Simulation summary

* Sc2Y4ZnMgN2 (I4/mmm): optB86b-vdW (remark: doubtful: the cell and its end members may not have kept one structure) MgY2ScN–ZnY2ScN mixing energy (P4/mmm endmembers as reference) 7.974 meV per atom